Computed values

r²SCAN+rVV10 predicts that the reaction Ru(chd)(CO)3 → Ru(chd)(CO)2* + CO (Ru(chd)(CO)3 = tricarbonyl(1,3-cyclohexadiene)ruthenium) on OH-terminated amorphous Ta2O5 (4.7 OH nm⁻²) (1.27 nm² periodic slab model) (remark: one patch of a glass that a learned potential made; the slab has a lower form) has a dTS(Ru–O) of the bond formed in the reaction of 2.58 Å, a Ru–C separation at the saddle point for the bond that breaks of 2.72 Å, a TS imaginary frequency (lower bound) of 95 1/cm and a zero-point correction to the activation energy measured from the separated reactants of -0.02 eV. PBEsol on r²SCAN+rVV10 geometries gives a shorted capacitor of tetragonal (P42/nmc) ZrO2 (100) between Mo(110) electrodes (8 cation planes thick, clamped to the polar phase's lattice, pseudocubic indices, fourfold axis in the plane along the polar phase's long axis, bcc Mo strained to fit the film, abrupt single-domain model) (remark: the same calculation in HSE06 missed its lab check) an interfacial EC − EF (top and bottom average) of 0.68 eV and a hole Schottky barrier φp (top and bottom interface average) of 3.36 eV. transition-state theory with Eckart tunneling on CCSD(T)//ωB97X-D3(BJ) gives the gas-phase reaction GeH4 + HCOOH → GeH3OCHO + H2 (remark: the same calculation in ωB97M-V missed its lab check on rates; its basis overbinds saddles with such heavy atoms, so the barrier is probably too low) a log10 of the high-pressure-limit rate constant (cm³ molecule⁻¹ s⁻¹) at 100 °C of -36.0, a log10 of the high-pressure-limit rate constant (cm³ molecule⁻¹ s⁻¹) at 200 °C of -31.1, a log10 of the high-pressure-limit rate constant (cm³ molecule⁻¹ s⁻¹) at 300 °C of -27.9 and a log10 of the high-pressure-limit rate constant (cm³ molecule⁻¹ s⁻¹) at 400 °C of -25.5. ωB97M-V//ωB97X-D3(BJ) gives the gas-phase dissociative electron attachment e⁻ + TiCl2(NEt2) → TiCl(NEt2) + Cl⁻ (remark: not checked against measurements) a thermodynamic threshold energy at 0 K of 1.16 eV.